ZrCuZn₂ [F-43m] (in the ZrAuZn₂ lattice) was studied in r2SCAN meta-GGA, where its average nearest-neighbor distance equals 2.801 angstrom and its mean Cu-site bond distance (CN = 8) equals 2.801 angstrom.

GaAlAs2 [P3m1] was studied in PBE0@PBE, where its calculated E_gap equals 2.19 eV.

Li₂TiF₆ [P-31m] was studied in PET-MAD-S 1.6+D3(BJ) (machine-learned potential), where its E_f equals -3.54 eV per atom.

BaPAs [P2₁/m] was studied in DFT (PBEsol), where its a equals 4.972 angstrom, its length of lattice vector b equals 3.843 angstrom, its unit-cell edge length c equals 8.254 angstrom, its theoretical density equals 5.172 g/cm³, its average nearest-neighbor distance equals 2.641 angstrom and its mean bond length at the Ba site for 12-fold coordination equals 3.446 angstrom.

SnGe₃O₄ [R3] was studied in DFT (PBEsol), where its highest Γ-point phonon frequency of the simulation cell equals 482.2 cm-1 and its energy relative to the composition-weighted average of SnO and GeO in their P213 forms equals -6.282 meV atom⁻¹.

Within PET-OMAD-S (machine-learned potential), VMo₂B₂ [P4/mbm] is found to have a B_0 of 276 GPa.

Within r2SCAN meta-GGA, Rb2LiRhBr6 [P-3m1] is found to have an E_f of -1.52 eV per atom.

Within PET-OMat-S (machine-learned potential), RuGaGe [F-43m] is found to have a lowest zone-centre optic mode frequency (negative when imaginary) of 165.0 cm-1.

Within PBEsol+D3(BJ), Sr4AsP11 [P1] (remark: doubtful: it relaxed to a cell whose proportions differ from the given one's by over 8%) is found to have an effective mass of electrons of 0.43 m0.

Ga2O [P63mc] was studied in HSE06 hybrid DFT, where its average DOS within approximately ±0.2 eV of the Fermi level equals 0.100 states/eV per atom.

Within r2SCAN meta-GGA, Ni4NbWAl6 [C2/m] is found to have a theoretical density of 6.989 g/cm³, an average nearest-neighbor distance of 2.551 angstrom, an a of 7.671 angstrom, a length of lattice vector b of 7.133 angstrom, a unit-cell edge length c of 6.155 angstrom and a conventional unit-cell parameter β of 108.2 degrees.

Within MACE-MPA-0 (machine-learned potential), Li₂SrTiO₄ [I-42m] is found to have a lowest zone-centre optic mode frequency (negative when imaginary) of 142.5 cm-1.